## AuZnGe (F-43m)
SevenNet-l3i5 (machine-learned potential) results
remark: without LO-TO splitting
highest optical phonon frequency at Γ: 125 1/cm

## MnNb$_{2}$Si$_{2}$ (P4/mbm)
PBEsol results
remark: not the ground state; without LO-TO splitting
highest optical phonon frequency at Γ: 506 1/cm